DFT results

[optB86b-vdW] Ca2FeO3 [Immm]: calculated band gap = 0.00 eV
[HISS] Sn2CN4 [Aea2]: calculated band gap = 3.67 eV
[HSE06 hybrid DFT] Ba2SrAl2O6 [C2/m]: calculated band gap = 4.24 eV
[r2SCAN meta-GGA] B3PAsSb [P3m1]: calculated band gap = 0.61 eV
[optPBE-vdW] BiSb3S4TeSe [Cm]: calculated band gap = 0.61 eV
[HSE06 hybrid DFT] BaSrCaAs2 [Cmc21]: calculated band gap = 1.71 eV
[DFT (PBEsol)] NbRu2In [R-3m], on the lattice of CrRu2In: calculated band gap = 0.00 eV
[GW (G0W0 from LDA)] Na3TeF [Pm-3m]: calculated band gap = 3.82 eV